Computed values

- HgGeSe in P21/m: r2SCAN+rVV10 atomic volume 24.3 Å^3/atom
- Mn2Fe3Al3 in Immm: r²SCAN maximum on-site magnetic moment 3.37 μB, magnetic polarization J 0.00 T, spin polarization ratio at the Fermi energy (absolute value) 0.00 %
- CaCu3SnTc3O12 in R-3: r2SCAN+U bulk elastic modulus 222 GPa
- BiScSe3 in P21/m: r2SCAN+rVV10 formation energy from the elements -1.16 eV atom⁻¹
- CaYMnZrO6 (20-1) surface in Cc: r²SCAN surface energy 1.32 J/m^2
- TiCu3Au2 in Cmcm: r²SCAN formation energy from the elements -0.22 eV atom⁻¹
- ScCd2Sn in P4/mmm, (112) surface: r2SCAN+rVV10 surface energy 1.09 J/m^2
- Na2RhH2 in I4/mmm: r2SCAN+rVV10 magnetic moment 0.00 Bohr magnetons per atom
- V3Tc4Mn in Im-3m: r2SCAN+rVV10 theoretical density 9.24 g/cm³, energy relative to the most stable decomposition products 8 meV atom⁻¹, E_coh 5.94 eV atom⁻¹, density of states at the Fermi energy 0.62 per eV per atom
- Ca4SnBi4 in R3m: r²SCAN atomic volume 33.6 Å^3/atom
- Y3Rh2Ge in Pnma: r²SCAN theoretical density 6.80 g/cm³, E_coh 5.33 eV atom⁻¹, density of states at the Fermi energy 0.512 per eV per atom
- Be4BO4N (170) surface in Cmc21: r²SCAN surface energy 1.60 J/m^2
- Ba4CuInBi4 in I222: r²SCAN magnetic moment 0.00 Bohr magnetons per atom
- NiAl2ZrN4 in R3m: r²SCAN formation energy from the elements -1.20 eV atom⁻¹
- ScCrO2 (11-1) surface in P2/c: r²SCAN ionization potential (IP) 3.59 eV
- Sc2InN2 in Pmmn: PET-MAD, harmonic, on a structure that the potential relaxed and DFT didn't minimum optical mode frequency at Γ from a machine-learning force field (MLFF, imaginary modes negative) 3 cm-1, ω_max(Γ) (MLIP, no LO-TO splitting) 618 cm-1, lowest cell-doubling zone-boundary phonon frequency (MLIP, imaginary modes shown as negative) 1 cm-1, largest imaginary phonon frequency from a machine-learning potential (given as negative, 0 if none) 0 cm-1, phonon ω_max (MLIP) 650 cm-1, average phonon frequency from a machine-learning interatomic potential 315 cm-1